rhombohedral LAO (R-3c, #167), Br atom occupying an O lattice site (Br_O), atoms exchanged with reservoirs of the pure elements by r2SCAN with HSE06 band edges (remark: not converged with the cell's size; not checked against measurements) → formation energy with the Fermi level at midgap 6.85 eV, preferred defect charge q with the electron chemical potential at mid-gap 1 e
amorphous InGaZnO4 of low density (5.53 g/cm³), O atom (bonded to 1 In and 2 Ga; 3.13 Å from the defect) at an O vacancy holding two H (charge 0; as two H on metals; the missing O was bonded to 3 In and 1 Ga; nearest metals Ga at 1.9 Å, In at 2.3 Å, In at 2.4 Å, In at 2.8 Å and Zn at 3.3 Å) by r2SCAN meta-GGA (remark: such values missed their lab check; a learned potential made the glass; includes a lasting rearrangement of the glass) → ¹⁷O QCC (C_Q) 4.21 MHz, asymmetry parameter η of the electric field gradient tensor 0.69
uncovered GaAs (110) crystal face, etch step *AsH2 + *AsH → *As + AsH3(g) (AsH3 forming from AsH2 and a neighbouring AsH; once the site has reacted with 3 HF), cell area 1.35 nm² by rev-vdW-DF2//r2SCAN+rVV10 (remark: not checked against measurements; other bonds change too; the initial surface may have a lower form; the reference surface relaxed to a lower form) → reaction energy (to the separated products, at the best site found) 0.85 eV
TiN(100) (clean surface), C atom (bonded to H and 2 C; one of 2 alike) of intact adsorbed CoCp(CO)2, surface concentration Γ = 0.86 nm⁻² by r2SCAN on r2SCAN+rVV10 geometries (remark: partly dissociated, with a bond stretched by over 18%) → ground-state QTAIM charge of C -0.11 e, initial-state ΔBE(C 1s) range across like atoms (max − min) 0.05 eV
individual hydrogen atom on otherwise adsorbate-free NiSi(010) (Pnma indexing, smallest lattice constant b) by transition-state theory on r2SCAN+rVV10 (remark: this method missed its lab check on barriers; probably depends on the cell's size; the thin slab distorts; the surface is metastable, as it has a lower form) → single-path hopping rate in the second most favourable direction at 25 °C 17 s⁻¹, single-path hopping rate in the second most favourable direction at 100 °C 4200 s⁻¹, single-path hopping rate in the second most favourable direction at 250 °C 2.3e+06 s⁻¹, single-path hopping rate in the second most favourable direction at 400 °C 7.6e+07 s⁻¹
amorphous Si3N4 with F and NH surface densities of 4.3 and 4.3 nm⁻², respectively, etch step (*N)3SiF + H(g) → (*N)2SiF• + *NH (H• breaking the Si-N back bond, from the N side), site Si initially bonded to F (1.58 Å), N (1.73 Å), N (1.77 Å) and N (1.80 Å), breaking the 1.73 Å bond, 1.16 nm² cell by HSE06-D3(BJ)//r2SCAN+rVV10 (remark: one patch of a glass that a learned potential made; one site of one small amorphous model; the surface is metastable, as it has a lower form) → calculated band gap of the thin slab before the reaction step, including surface states 4.96 eV, slab valence band maximum (VBM) including surface states, relative to vacuum, before reaction -6.93 eV, energy of the lowest unoccupied state of the initial slab, referenced to vacuum -1.96 eV
amorphous In-Ga-Zn oxide (In:Ga:Zn = 1:1:2), O atom (neighbours Ga at 1.82 Å (which has 4 O), Zn at 1.93 Å (5 O), In at 2.21 Å (6 O)), defect-free, quenched sample 6, 1 eV broadening, energy scale calibrated to ZnO's measured peak by r2SCAN with half a core hole (remark: not checked against measurements; a learned potential made the glass) → O K-edge absorption intensity at the top of peak 1 of 2 (as a cross section) 1.10 Mb, peak absorption cross section at the oxygen K edge (2nd peak out of 2) 1.02 Mb
an extra Sr atom in amorphous Ta2O5, charge +2, mean over cells by r2SCAN meta-GGA (remark: not checked against measurements; a learned potential made the glass; a lower path may be missing) → energy barrier to migrate 10 Å from the most stable site 3.04 eV
single Co adatom at a triangular-microfacet step edge (B step) on the (0001) face of Ru by RPBE (remark: the same calculation in r2SCAN+rVV10 missed its lab check on barriers) → terrace migration energy for hopping, upper terrace 0.261 eV, edge-diffusion activation barrier at the lower step edge (hop mechanism) 0.452 eV, interlayer hopping barrier E_a, upper step edge → lower terrace 0.533 eV, saddle-point energy for hopping down the step relative to the terrace-diffusion saddle point 0.420 eV, activation energy for step descent via the exchange mechanism, starting at the upper edge 0.757 eV, ΔE_ES for the exchange mechanism, E_TS(descent) − E_TS(terrace) 0.645 eV
the reaction Hf(NH3)CpCl* → Hf(NH3)(Cp)* + Cl* on Hf/N-terminated HfN(100) by RPBE//rev-vdW-DF2 (remark: this method puts whole depositions too far uphill) → reaction energy with each species adsorbed separately 0.11 eV
V_O with added F near the a-Al2O3/a-SiO2 interface, z = 1.2 Å into amorphous Al2O3, with z = 0 at interface 2 by HSE06 hybrid DFT (remark: one site in one model; not checked against measurements) → E_b(F) at constant q = +1 (vs. free F atom, E_b > 0 means bound) 6.68 eV, E_bind of F (isolated-atom reference, positive = stable against loss of the atom), E_F at the amorphous Al2O3 CBM 3.18 eV
bond scission of adsorbed CH4 that gives CH3* and H* on rhodium (100) by harmonic transition-state theory on RPBE//rev-vdW-DF2 → log10 of the reverse rate constant in s⁻¹ at 300 °C, per site at unit coverages 9.5, log10 γ at 300 °C, γ = reaction probability per gas-surface collision -8.2